Compound & Symmetry & Theory & Magnetocrystalline anisotropy energy per unit volume [MJ/m³] & MCA energy [meV per magnetic atom] \\
\hline
Ba6 Cl2 O12 Pt1 Ru2 & P$\bar{3}$m1 & r2SCAN + spin-orbit coupling & -0.60 & -0.83 \\